| Crystal | Symmetry | Case | Functional | Result |
|---|---|---|---|---|
| AgRa₂TlTe₄ | #121 | - | r²SCAN | density ρ 7.39 g/cm³; E_compound − E_competing phases 77 meV/atom; atomisation energy per atom 3.15 eV atom⁻¹ |
| K2Au | Fm-3m | wavelength: 633, thickness: 10 | GGA-PBE | b* (yellowness/blueness) 68; C* 68; solar absorptivity of a planar surface 63 %; daylight transmission through a film of thickness 10 nm 83 %; width of the energy window where the principal components of Re ε differ in sign 0.00 eV |